{"formula": "Nb2Mo3Se10", "case": "isolated sheet", "xc": "GFN1-xTB (tight binding)", "electronic density of states near the Fermi level (within about 0.4 eV) [states/eV per atom]": 0.683}
{"formula": "CsCl-type PdIn", "case": "substitutional rhodium on the indium site, Rh doping level: 25%", "xc": "HSE06", "electronic density of states near the Fermi level (within about 0.4 eV) [states/eV per atom]": 0.480}
{"formula": "RbNaZnS2", "sg": "C2/c", "xc": "r²SCAN+D3(BJ)", "computed largest eigenvalue gap in the neighborhood of the Fermi level [eV]": 3.027, "computed occupied-unoccupied gap [eV]": 3.027}
{"formula": "Ca3InO", "sg": "P63/mmc", "xc": "LDA", "electronic density of states near the Fermi level (within about 0.2 eV) [states/eV per atom]": 0.767}
{"formula": "Sb6Se4S2Te3", "sg": "P-1", "xc": "rev-vdW-DF2", "E_form [eV per atom]": -0.2}
{"formula": "Ta6C3N", "sg": "R3", "case": "substitutional germanium on the carbon site (site 3 of 3), 1/12 substitution", "xc": "r2SCAN", "unit-cell parameter a [Å]": 5.464, "lattice parameter c [Å]": 15.12, "average distance from the dopant site to its 6 nearest neighbors [Å]": 2.432, "change in average atomic volume [%]": 2.985}
{"formula": "BaIn4Bi2(100) surface", "sg": "P4_2/mnm", "case": "9.1 Å thick film", "xc": "v2-sregTM", "computed energy gap [eV]": 0.0}
{"formula": "stannite Cu2ZnGeSe4", "sg": "I-42m", "case": "P substituting for Se, 1 in 16", "xc": "PET-OMat-S (machine-learned potential)", "substitution energy [eV]": 0.6}